First-principles data

Formula  Space group  Theory  Formation energy from the elements [eV atom⁻¹]
BaGa2Se2Te2  Cccm  PET-OMAD-S (machine-learned potential)  -0.90
PtPd3Ni4  No. 139  PET-OMat-S (machine-learned potential)  -0.01